Formula, Symmetry, Functional, Remark, ΔH_f [eV atom⁻¹], experiment
α-quartz GeO2, P3221, r2SCAN, doubtful: it includes the strain energy of another functional's geometry, -1.8, "formation enthalpy = -558.35 kJ/mol, or -1.929 eV/atom (hexagonal, 298 K)"
Ge3SnSi2N8, Pm, PET-MAD-S 1.6 (machine-learned potential), -, -0.4, -